clean W(110) surface, reaction [C5H14NSi]* + HfI4 → I* + [C5H14NSi]HfI3* at a full inhibitor layer of (dimethylamino)trimethylsilane (bound by SiMe3(NMe2) → SiC5H14N* + ½ H2; 2.0 per nm²), 1.48 nm² supercell by r²SCAN+rVV10 (remark: not checked against measurements; the top may be a constrained point on the way into the layer) -> transition-state level, with the zero of energy at the separated reactants 0.57 eV, activation energy from the adsorbed state 1.03 eV
bare Mo(110), reaction [C4H9S]* + MoCl5 → Cl* + [C4H9S]MoCl4* at a full inhibitor layer of butanethiol (bound by BuSH → C4H9S* + ½ H2; 5.9 per nm²), 1.54 nm² cell by optB88-vdW//r²SCAN+rVV10 (remark: not checked against measurements) -> reaction energy from the separated reactants to the adsorbed products -0.35 eV, E(separated products) − E(separated reactants) 1.03 eV
gaseous TiMe, name: methyltitanium by ωB97M-V without VV10//ωB97X-D3(BJ) (remark: not checked against measurements) -> mean electronic polarisability at zero frequency 17.0 Å³
OH-terminated amorphous InGaZnO4 (6.9 OH nm⁻²), surface In atom (bonded to 4 O, and to I of the adsorbate; 0.7 Å below the adsorbate-free surface's top heavy atom) beside reacted SiH2I2 (split into SiH2 (on O), I (on Zn) and I (on In)), adsorbed at a surface density of 0.86 × 10¹⁴ per cm² by PBEsol ΔSCF on r²SCAN+rVV10 geometries (remark: its lab check passed, but had no case like this; one small patch, and a learned potential made the glass; the surface is metastable, as it has a lower form; its calibration, in a metal, may not carry over; other products may be lower) -> In 3d5/2 XPS binding energy referred to the vacuum level of the surface before adsorption and calibrated to a single measured peak 449.58 eV
dissociation of adsorbed cyclo[C(C(C)(CH3))CHCC(C)CHCH] into cyclo[C(C(C)(CH2))CHCC(C)CHCH]* and H* on Ru(10-11) by r²SCAN+rVV10//rev-vdW-DF2 (remark: the same calculation in rev-vdW-DF2 missed its lab check) -> activation energy (Ea) relative to the adsorbed reactant state 0.85 eV
free-standing monolayer h-BN with a four-atom hole (one N and its three neighbours) whose 6 rim atoms are O-substituted, plus one adsorbed Sn atom, transition state for permeation through the layer by r²SCAN+rVV10 -> energy cost of deforming the sheet 0.20 eV
diamond cubic silicon, Mn substitutional, charge -1, spin 2, about Cs symmetry, nucleus: Si with 4 Si at 2.33 to 2.36 Å, 3.89 Å from the atom with the most spin, mean of 2 alike by DD-PBE0 on HSE06 geometries (remark: may be spin-contaminated; the isotropic part lacks core polarization) -> isotropic part of the ²⁹Si hyperfine tensor -6.00 MHz, axial component b of the ²⁹Si hyperfine tensor (A∥ = a + 2b) -0.58 MHz
isolated Ti⁰–Hf⁰ atom pair, lowest state found, a positive value means Hf is the positive end of the dipole by scalar-relativistic r²SCAN -> dipole moment with the atoms 1.3 Å apart -0.72 D, dipole moment with the atoms 1.4 Å apart -0.75 D, dipole moment with the atoms 1.5 Å apart -0.74 D, dipole moment with the atoms 1.6 Å apart -0.76 D, dipole moment with the atoms 1.8 Å apart -2.15 D, dipole moment with the atoms 2 Å apart -1.82 D
the gas-phase dissociation AsH2⁺ → AsH + H⁺ by ωB97M-V//ωB97X-D3(BJ) (remark: not checked against measurements) -> D(0 K) 7.08 eV
sapphire (aluminum oxide), Ir at the Al position, M_tot = 3 μ_B at q = +3, M_tot = 2 μ_B at q = +2 by DD-r²SCAN -> generalized coordinate change ΔQ, charge states +3/+2 1.09 amu^½ Å, maximum displacement of any atom between the q = +3 and q = +2 geometries 0.10 Å
L12 TaIr3 [Pm-3m], r2SCAN structure by LAK + Boltzmann transport with a constant relaxation time (remark: the same calculation in r2SCAN missed its lab check on Hall coefficients for a constant mean free path) -> ordinary low-field Hall coefficient RH at 295 K (negative for electrons) 3.39 ×10⁻¹⁰ m³/C
calcium fluoride [No. 225], Y at the Ca position, most stable configuration of each charge state by DD-r²SCAN (remark: not checked against measurements) -> isotropic elastic dipole in charge state +1 with the Fermi level at the VBM (positive for lattice expansion) 0.0 eV
initially bare (10-10)-oriented AlN after a surface uptake of 4.3 × 10¹⁴ HF/cm², reaction HF(g) → HF(surface, split or whole), 0.93 nm² surface cell by RPBE//r²SCAN+rVV10 (remark: not checked against measurements) -> mean ΔE_rxn from zero up to this coverage -3.23 eV, interval-averaged reaction energy (coverage from 3.2/nm² to the current coverage) -3.32 eV
a-InGaZnO (In:Ga:Zn = 1:3:6), O atom (bonded to 1 In, 1 Ga and 2 Zn; 2.82 Å from the defect) at interstitial H (charge +1; as a hydroxyl; nearest metals Zn at 2.2 Å, Zn at 2.4 Å, Zn at 2.4 Å, Ga at 2.6 Å and Zn at 2.8 Å) by LAK on r²SCAN geometries (remark: such values missed their lab check; a learned potential made the glass; includes a lasting rearrangement of the glass) -> ¹⁷O quadrupole coupling constant (C_Q) 2.48 MHz
bare m-HfO2(001) surface, C atom (in CH3; bonded to 3 H, and to Hf of the surface) of reacted AlMe3 (split into C2H6Al (on Hf and O) and CH3 (on Hf)), adsorbed at a surface density of 0.95 × 10¹⁴ per cm² by r²SCAN+rVV10 (remark: the surface is metastable, as it has a lower form; other products may be lower) -> d_C-H 1.10 Å, d(C–Hf_surf) 2.24 Å, height along the surface normal, measured from the adsorbate-free slab's topmost heavy atom 0.9 Å
In-substituted AlN in the layered hexagonal phase, kept flat, with In at 33.3% cation-site occupancy, in-plane lattice fixed to that of wurtzite (0001) at -1% biaxial strain, one Al32In16N48 special quasirandom structure by HSE06 on r²SCAN+rVV10 geometries (remark: not checked against measurements) -> E_VBM − E_VBM(wurtzite film), aligned at the anions 0.34 eV, conduction-band edge referenced to that of the wurtzite film, with anion-site alignment 0.21 eV
4H-silicon carbide, W at an interstitial site, M_tot = 1 μ_B at q = +1, M_tot = 0 μ_B at q = 0 by HISS (remark: from an extrapolated curve; such barriers missed their lab check, and real ones can be far lower) -> classical hole-capture energy barrier from the crossing of the configuration-coordinate curves, initial charge 0 2.36 eV
CCH2CH2C* → CCH2CHC* + H* on Ir(211) by rev-vdW-DF2 -> length of the breaking C-H bond in the transition state 1.42 Å, ν_imag of the transition state (magnitude, slab frozen) 641 1/cm, Q_ads^TS (Bader, net) -0.51 e, ΔZPE‡ (forward) -0.14 eV
Ru at the Σ13 symmetric tilt grain boundary of fcc Cu with boundary plane (510) and tilt axis [001], replacing Cu at the most compressed boundary site, coverage of one solute atom per 0.98 nm² by r2SCAN (remark: this method missed its lab check) -> E_seg vs. substitutional solute in bulk Cu (E_seg < 0: segregation favored) 0.59 eV
gas-phase dissociative electron attachment e⁻ + GeMe3(dmae) → GeMe3⁻ + dmae, dmae: 2-dimethylaminoethoxo by B2GP-PLYP-D3(BJ)//ωB97X-D3(BJ) (remark: not checked against measurements) -> thermochemical threshold Eth(0 K) 2.98 eV
cyclo[CH(SiCl3)CHCHCHCH] adsorbed on Si-terminated C49-TiSi2(021) (axes a < c < b) by detailed balance with unit sticking on optB88-vdW//rev-vdW-DF2 (remark: the same calculation in rev-vdW-DF2 missed its lab check on binding energies) -> log10 k_des(200 °C) in s⁻¹ 6.5, log10 k_des(300 °C) in s⁻¹ 8.6, log10 k_des(400 °C) in s⁻¹ 10.1
β-Si3N4(0001) slab capped with 6.0 NH2/nm² and 6.0 NH/nm², etch step (*N)2(*NH)Sn(NH2) + HCl(g) → (*N)2(*NH)SnCl + NH3(g) (HCl replacing NH2; Sn in place of the reacting Si atom), 1.50 nm² surface cell by r²SCAN+rVV10 -> vacuum-referenced highest occupied eigenvalue of the slab prior to the step -4.24 eV, E_LUMO − E_vac of the slab before reaction -0.70 eV, E_HOMO − E_vac of the slab (after the step, any gaseous product desorbed) -4.58 eV, lowest unoccupied orbital energy ε_LUMO of the slab relative to E_vac (post-step, any volatile product removed) -1.33 eV
amorphous WO3, OH coverage 4.1 nm⁻² (native WOx model), dicarbonyl(cyclopentadienyl)(ethyl)ruthenium adsorbed, 1.46 nm² supercell by rev-vdW-DF2//r²SCAN+rVV10 (remark: not checked against measurements; one patch of a glass that a learned potential made) -> E_ads of the molecule (negative = bound) -0.66 eV
ZrSiO4 [I41/amd], interstitial Li by r2SCAN -> Bader charge of the Li atom in charge state +1 0.87 e
a Ga vacancy with added H near the interface of amorphous SiO2 on amorphous InGaZnO4 (model 2), 2.4 Å into the amorphous InGaZnO4 from interface 1 by HSE06 (remark: one site in one model; includes a wider rearrangement of the stack; not checked against measurements) -> H binding energy at fixed charge state q = -2 (free-atom reference, positive = bound) 4.82 eV, H binding energy with EF at the valence band edge of a-InGaZnO4 (free-atom reference, positive = bound) 5.56 eV, binding energy Eb referenced to an isolated H atom, positive for a bound state, for the Fermi level at the middle of the amorphous InGaZnO4 band gap 4.24 eV
zinc-blende Ge0.5Si0.5, B at an interstitial site, ordered structure, +1 charge state, defect concentration 1×10²⁰ cm⁻³, electron-phonon scattering neglected by r²SCAN + T-matrix and Boltzmann transport (remark: this method missed its lab check on dopants that give free carriers; the real, disordered material conducts heat much less well) -> phonon thermal conductivity at 200 K 120 W/mK, phonon thermal conductivity at 400 K 61.8 W/mK, phonon thermal conductivity at 600 K 42.8 W/mK
LaF3 surface with (0001) orientation, ligand transfer F* + HCl → Cl* + HF, which hands Cl to a top La atom (originally bonded to 9 F), 1.33 nm² surface cell by r²SCAN+rVV10 -> length of the newly formed Cl-La bond in the product 2.92 Å
α-In2Se3-like monolayer In2S3, under +2% biaxial strain, homogeneous polarization switching with fixed lattice constants by r²SCAN+rVV10 (remark: not checked against measurements) -> switching barrier 42.97 meV per 5-atom cell
SiO2 (amorphous, Si:OH = 6:1, model formula Si36O75H6), reaction Si-OH + H2 → Si-H + H2O of one molecule with one Si-OH bond, at one 1.62 Å bond picked for a low transition state, with the attacked Si bonded to 4 O, and the leaving O to 1 H and 1 Si at an angle of 118° to the bond, in the product by r²SCAN+rVV10 (remark: the glass is a bond-switching model) -> interatomic distance from the attacked Si center to the attacking H of the reacting molecule 1.47 Å
elementary step CHCHCHCHC* → CCHCHCHC* + H* on the Al-terminated (110) surface of γ-TiAl by rev-vdW-DF2 -> length of the breaking C-H bond in the transition state 1.58 Å, ν_imag of the transition state (magnitude, slab frozen) 937 1/cm, Q_ads^TS (Bader, net) -3.86 e, ΔZPE‡ (forward) -0.14 eV
second intermediate in the aqueous oxidation of the Ge-Si bond of Ge(GeH3)2(OH)-SiH3 (a cluster model of SiGe) by HO2⁻, 3 further explicit waters, etchant at 1 mol/L, multistep oxidation; at this point: with the bond broken and nothing in its place by ωB97M-V/SMD//B3LYP-D4 -> intrinsic atomic orbital partial charge on the central germanium atom 0.03 e, partial charge on the leaving silicon from intrinsic atomic orbital analysis 1.02 e
Rh on Ta's site in amorphous Ir45Ta55, mean over sites by PBEsol on r²SCAN geometries (remark: the same calculation in r2SCAN missed its lab check; a learned potential made the glass; only 2 sites gave a value; sites were chosen for an easy hop of the host's atom) -> vacancy-mechanism activation energy referenced to Ta self-diffusion, ΔEm − Eb with Eb positive for attraction 0.80 eV